We ran r²SCAN+rVV10 on the reaction Y-O-H* + TiCl4 → Y-O-TiCl3* + HCl (next cycle's ligand exchange; following O-H* + YCp3 → O-Y(C5H5)2* + CpH and then O-Y(C5H5)2* + H2O → O-Y(C5H5)(OH)* + CpH and then O-Y(C5H5)(OH)* + H2O → O-Y(OH)2* + CpH; the grafted Y is bonded to three O and one OH of the surface) on low-cristobalite SiO2(101) carrying 4.9 single (Q³) SiOH groups per 100 Å² (calculated in a cell of 1.63 square nanometers) (remark: a surface group had already gained or lost an atom, unlike in the equation; the starting fragment isn't quite the equation's; charges from the smooth valence density) and found that its q_Bader(reacting O) at the TS is -1.18 e, its q_Bader(reacting H) at the TS is 0.60 e, its q_Bader(reacting Ti) at the TS is 2.07 e and its q_Bader(reacting Cl) at the TS is -0.67 e. We ran r²SCAN+rVV10 on the etch step *Mg + *OH + HF(g) → *Mg-F + H2O(g) (HF turning OH into H2O) on hydroxylated MgO(111), 13.1 bridging OH/nm² (computational cell spanning 0.91 nm² in the surface plane) (remark: the saddle may be that of another motion; charges from the smooth valence density) and found that its net Bader charge on the O atom involved in the reaction at the transition state is -1.34 e, its net Bader charge on the F atom involved in the reaction at the transition state is -0.83 e and its net Bader charge on the H atom involved in the reaction at the transition state is 0.69 e.